Simulation summary

Cu2SnS3 in Cc, +0.5% uniaxial strain along [001] by hybrid DFT (HSE06) -> theoretical bandgap energy 0.54 eV